{"compound": "LaF3(0001)", "system": "ligand transfer F* + AlCl(CH3)2 → Cl* + AlF(CH3)2, which hands Cl to a top La atom (originally bonded to 9 F), 1.33 nm² cell", "method": "r2SCAN+rVV10", "length of the new Cl-La bond in the product [Å]": 2.92}